Sc2LiGa2 (space group P4/mbm)
functional: SevenNet-l3i5 (machine-learned potential)
remark: doubtful: it relaxed to a cell whose proportions differ from the given one's by over 8%; without LO-TO splitting
highest zone-center phonon: 254 cm⁻¹

LiScSe2 (space group P3m1)
functional: HSE06 hybrid DFT
remark: without LO-TO splitting
highest zone-center phonon: 376 cm⁻¹

CdMnSi (space group P4/nmm)
functional: GGA-PBEsol
remark: not the ground state; without LO-TO splitting
highest zone-center phonon: 355 cm⁻¹

Mn2Fe4CoNi5 (space group Pmm2)
functional: PET-OMat-S (machine-learned potential)
remark: without LO-TO splitting
highest zone-center phonon: 283 cm⁻¹

Mo3NbCN2 (space group Imm2)
functional: PET-OMat-S (machine-learned potential)
remark: without LO-TO splitting
highest zone-center phonon: 658 cm⁻¹

CoNi2Cu3Al6 (space group Pm)
functional: PET-OMat-S (machine-learned potential)
remark: without LO-TO splitting
highest zone-center phonon: 346 cm⁻¹

LaPd3Ge (space group Imma)
functional: PET-OMat-S (machine-learned potential)
remark: without LO-TO splitting
highest zone-center phonon: 269 cm⁻¹

Heusler InMnAu2
functional: r2SCAN meta-GGA
remark: without LO-TO splitting
highest zone-center phonon: 143 cm⁻¹